Compound; Case; Method; Remark; Result
clean ruthenium (0001) surface; "reaction Ru(EtCp)(dmpd) → C14H19Ru* + H* (by C-H scission; Ru(EtCp)(dmpd) = (2,4-dimethylpentadienyl)(ethylcyclopentadienyl)ruthenium) at a full inhibitor layer of pyridine (bound by pyridine → pyridine*; 2.5 per nm²), 1.57 nm² cell"; r2SCAN+rVV10; not checked against measurements; "apparent barrier (transition state vs. separated reactants) 0.95 eV; activation energy from the adsorbed state 1.83 eV; TS energy on the inhibited surface relative to that on the uninhibited surface, each at its best site 2.60 eV; energy change of reaction from isolated reactants to adsorbed products 0.48 eV"
isolated system of one neutral manganese atom and one neutral nickel atom; lowest electronic state found, spin-unrestricted; scalar-relativistic r2SCAN; -; "difference between the numbers of majority- and minority-spin electrons at 0.25 Å 3; difference between the numbers of majority- and minority-spin electrons at 0.3 Å 3; difference between the numbers of majority- and minority-spin electrons at 0.35 Å 3; difference between the numbers of majority- and minority-spin electrons at 0.4 Å 3; difference between the numbers of majority- and minority-spin electrons at 0.45 Å 1; difference between the numbers of majority- and minority-spin electrons at 0.5 Å 3"
monoclinic zirconium dioxide; niobium replacing zirconium, in its lowest form at each charge; r2SCAN meta-GGA; not checked against measurements; "(+/0) CTL above the VBM 3.22 eV; pressure dependence of the (+1/0) level above EV, d(ET − EV)/dP 19 meV/GPa; pressure derivative of the (+1/0) level depth below the conduction-band minimum -18 meV/GPa"
one Bi atom on free-standing monolayer h-BN with a 21.8° tilt boundary of pentagons and heptagons, with N-N bonds; -; RPBE on r2SCAN+rVV10 geometries; the same calculation in r2SCAN+rVV10 missed its lab check; "maximum binding energy over all sites, relative to the free atom (positive = bound) 0.26 eV; ETS (through-sheet penetration, free atom = 0) 4.67 eV; ΔE_min (ref. adatom on pristine sheet) -0.37 eV; energy relative to an adatom on the pristine sheet at the transition state for passing through 4.55 eV"
sigma-5 (210)[001] symmetric tilt grain boundary in fcc Al with Cd impurity; substituting for Al 2.9 Å from the boundary plane, one solute atom per 0.89 nm²; r2SCAN meta-GGA; this method missed its lab check; E_seg vs. substitutional solute in bulk Al (E_seg < 0: segregation favored) -0.05 eV
polar orthorhombic (Pca21) Hf0.5Zr0.5O2 with Ca on 3.12% of the cation sites and compensating vacancies on 1.56% of the O sites; (001) film at -1% biaxial strain, one quasi-random Zr16Hf15CaO63 cell, single domain, axis 1 the long one and 3 along the polarization as counted from fluorite; DFT-LDA; not checked against measurements; "C44 87 GPa; C55 92 GPa; C66 130 GPa"
threefold-coordinated Si with two C and one N neighbours and an unpaired dangling bond, near the nitrided SiO2/4H-SiC(11-20) interface; 0.6 Å into the 4H-SiC from interface 1, total charge 0, reaction: Si-H + H2O → Si-OH + H2; HSE06 hybrid DFT; "one path at one site in one model; not checked against measurements"; "forward barrier height 1.10 eV; reverse reaction barrier 1.45 eV; reaction energy (negative = exothermic) -0.35 eV"
isolated system of one neutral molybdenum atom and one neutral thallium atom; lowest electronic state found, relative to the separate atoms; scalar-relativistic MP2; "not checked against measurements; lacks spin-orbit coupling, which matters here"; "interaction energy at a separation of 1.8 Å 11.33 eV; interaction energy at a separation of 2 Å 4.659 eV; interaction energy at a separation of 2.2 Å 1.552 eV; interaction energy at a separation of 2.4 Å 0.194 eV; interaction energy at a separation of 2.6 Å -0.571 eV"
interstitial H near the a-Al2O3/a-InGa3Zn2O8 interface; 0.6 Å into the amorphous InGa3Zn2O8 from interface 1, bonded to 1 O at charge +1, bonded to 1 Zn at charge -1, Fermi level at the VBM of amorphous InGa3Zn2O8, against H2 molecules; HISS; "one site in one model; not checked against measurements"; "E_f (q = 0) 2.37 eV; E_f (q = -1) 4.59 eV"
non-crystalline SiO2 with 4.1 surface OH groups per square nanometer; "reaction O-H* + RuO4 → O-RuO3(OH)* at a full inhibitor layer of butyl(dimethylamino)dimethylsilane (bound by SiMe2(nBu)(NMe2) + H* → SiC6H15* + C2H7N; 2.1 per nm²), 1.45 nm² cell, gas at 10 Pa"; transition-state theory on rev-vdW-DF2//r2SCAN+rVV10; "not checked against measurements; one patch of a glass that a learned potential made; the product can fall back, so it assumes a further step that takes 1 s; the slab has a lower form; with estimated vibrations"; "log10 of the net turnover frequency in s⁻¹ at 150 °C, neglecting competing reactions -23.6; log10 of the net turnover frequency in s⁻¹ at 250 °C, neglecting competing reactions -21.4; log10 of the net turnover frequency in s⁻¹ at 350 °C, neglecting competing reactions -19.9"
3C-silicon carbide; gallium replacing carbon, charge -1; r2SCAN meta-GGA; -; "d(Ga–Si) for the 4 closest Si atoms 2.14 Å; longitudinal force constant ΦL(Ga–Si) for the 4 Si atoms nearest to Ga 16.2 eV/Å²"
the reaction 1/3 [CuCl]3(g) → Cu(s) + 1/2 Cl2(g); -; RPBE//rev-vdW-DF2; this method missed its lab check, putting depositions too far uphill; "electronic reaction energy ΔEr 0.90 eV; free energy change of the reaction at 200 °C, 1 bar of each gas 0.86 eV; free energy change of the reaction at 300 °C, 1 bar of each gas 0.85 eV; free energy change of the reaction at 400 °C, 1 bar of each gas 0.85 eV"
gaseous SiH2(iBu)⁺; singlet, cation of: dihydrido(isobutyl)silicon; ωB97X-D3(BJ); -; zero-point energy 3.783 eV
(2,4-dimethylpentadienyl)(ethylcyclopentadienyl)ruthenium adsorbed on Si(100)-(2×1), with one Cl on each dimer atom; coverage 0.85 per nm², intact; RPBE-D3//r2SCAN+rVV10; "not checked against measurements; the gap nearly closes, so it's sensitive to the cell and method"; Ead (negative values indicate attraction to the surface) -0.61 eV
CsCl-type LiPd; r2SCAN structure; HSE06 + Boltzmann transport with a constant mean free path; the same calculation in r2SCAN missed its lab check; "apparent carrier density 1/(e·abs(⟨RH⟩)) at 295 K 3.99 ×10²² cm⁻³; Hall mobility per nm of mean free path at 295 K 1.44 cm²/(V s)"
unimolecular decomposition of the isolated Rh(CO)(N2) cation to Rh(CO) + N2⁺; -; ωB97M-V//ωB97X-D3(BJ); not checked against measurements; energy of dissociation at 0 K 9.15 eV